With DFT (r2SCAN), we obtain for a-HfO2/a-In2O3 interface with a nearby oxygen vacancy (0.6 Å into the amorphous In2O3 from interface 1) (remark: one site in one model; one charge is only metastable; the glass itself may hold the carrier; a lower structure may be missing; the same calculation in HSE06 missed its lab check) a transition level above valence band of amorphous In2O3 (+2/+1) of 1.90 eV and a transition level above valence band of amorphous In2O3 (+2/0) of 1.54 eV.